First-principles data

According to r²SCAN, Ag2In2Sn (space group Cm) has a computed band gap of 0.00 eV.
At the PET-OMat-S (machine-learned potential) level, Zn5S3Te2 (space group C2) (+2% uniaxial strain along [010]) shows a volume of 23.7 Å³/atom.